Computed values

| Crystal | Symmetry | System | Theory | Remark | Calculated band gap [eV] | experimental value |
|---|---|---|---|---|---|---|
| Cd1 Pt2 Si2 | C2/m | - | hybrid DFT (HSE06) | - | 0.00 | - |
| S5 Te1 Zr3 | P3m1 | external pressure of 6 GPa | HSE06+D3(BJ) | - | 0.00 | - |
| Zr2Ta2C3Si | Imm2 | - | hybrid DFT (HSE06) | - | 0.00 | - |
| cubic Mg2Si | - | - | revTPSS | doubtful: the gap is so narrow that the bands may be crossed or inverted | 0.09 | band gap 0.77 eV (antifluorite, 0 K) |
| Ge1 O4 V1 | I-4 | uniaxially strained by -2% along [001] | DFT (r2SCAN) | - | 0.58 | - |
| Re3S3Se2Te | P3m1 | - | rVV10 | - | 0.00 | - |
| Al2 As3 In3 P2 | Cm | - | B3LYP | - | 1.88 | - |
| Ge1 Lu2 Mg1 O6 | R3 | - | hybrid DFT (HSE06) | - | 6.01 | - |
| WCo | Pmma | +1.5% biaxial strain in the (001) plane, other dimensions held | hybrid DFT (HSE06) | - | 0.00 | - |
| ZnBr3 | C2 | - | hybrid DFT (HSE06) | - | 3.62 | - |
| Cr1 Mo2 Os6 Si3 | Immm | - | OFR2 | - | 0.00 | - |
| Ge1 S2 Sb2 Te2 | R3m | sheared by +2.4% between the [11-20] and [0001] axes | rVV10 | - | 0.00 | - |